First-principles data

Task: estimate the TASK result for trigonal PtS8Zr3 (No. 164).
Answer: conduction-band effective mass 0.69 m0

Task: estimate the PBEsol result for orthorhombic C2HfSiV3 (No. 63) (remark: without LO-TO splitting).
Answer: highest optical phonon frequency at Γ 688 cm⁻¹

Task: estimate the PBEsol+DMFT result for Fe2PtAl3 (P4/mmm) (+1% uniaxial strain along [100]).
Answer: max. long-lived d moment (PM state) 0.341 μB, maximum equal-time d-shell moment 1.638 μB and mass enhancement m*/m 1.448

Q: What does PET-OMat-S (machine-learned potential) give for tetragonal Al2FeNi5 (No. 139) (remark: without LO-TO splitting)?
A: The highest optical phonon frequency at Γ is 364 cm⁻¹.

Q: What does PET-MAD-S 1.6 (machine-learned potential) give for tetragonal PbPd5Sn (No. 123) (uniaxially strained by +1% along [001])?
A: The mean atomic volume is 18.0 Å³ per atom.

Q: What does r²SCAN give for trigonal Cr4Mo2V3 (No. 164) (P = 15 GPa)?
A: The mean atomic volume is 12.2 Å³ per atom.

Q: What does SevenNet-0 (machine-learned potential) give for monoclinic Li2O3U (No. 12) (remark: doubtful: the cell is unstable against strain in DFT)?
A: The K0 is 75 GPa.

Task: estimate the PBE0-1/3 result for trigonal S5Se3Sn2Zr2 (No. 156).
Answer: calculated min. direct gap 3.287 eV

Task: estimate the RPA@r2SCAN result for monoclinic Al2GeLi2O6 (No. 12) (remark: doubtful: it includes the strain energy of another functional's geometry).
Answer: formation enthalpy -2.70 eV/atom

Task: estimate the r²SCAN result for tetragonal GeHf5Ni4 (No. 123).
Answer: calculated bandgap 0.00 eV

Task: estimate the HSE06+D3(BJ) result for monoclinic F3Kr (No. 14).
Answer: calculated min. direct gap 4.962 eV

Task: estimate the optB88-vdW result for trigonal ReSe7TeW3 (No. 156).
Answer: formation enthalpy -0.38 eV/atom

Q: What does PBEsol+SOC give for Fe7Co (Fm-3m)?
A: The DOS near EF (about ±0.2 eV) is 1.234 states/eV per atom, the largest local spin magnetic moment μ_spin is 2.584 μB and the largest magnitude of the atomic orbital moment μL is 0.114 μB.

Task: estimate the r²SCAN result for tetragonal CsNa2O4V (No. 121).
Answer: formation enthalpy -2.36 eV/atom

Task: estimate the r²SCAN result for orthorhombic P4Ru (No. 20).
Answer: calculated bandgap 0.95 eV
As measured, P4Ru (r, CdP4 type, P21/c) has a band gap of 0.38 eV (powder, 300 to 500 K, thermal gap, twice the resistivity activation energy, resistivity vs temperature).

Task: estimate the PET-MAD-S 1.6 (machine-learned potential) result for trigonal GeMoSi (No. 153) (-1.5% (11-20) biaxial strain).
Answer: mean atomic volume 13.8 Å³ per atom